With r2SCAN, we obtain for an In atom (bonded to 5 O; 2.57 Å from the defect) at an O vacancy (charge +2; the missing O was bonded to 2 In and 1 Zn; nearest metals Zn at 2.0 Å, In at 2.5 Å, In at 2.6 Å, Zn at 2.8 Å and Zn at 3.0 Å) in amorphous InGaZnO<sub>4</sub> quenched at 270 K/ps (remark: such values missed their lab check, which had only other elements; a learned potential made the glass; includes a lasting rearrangement of the glass) a nuclear quadrupole interaction constant C_Q(¹¹⁵In) of -351 MHz and an EFG asymmetry parameter η of 0.80.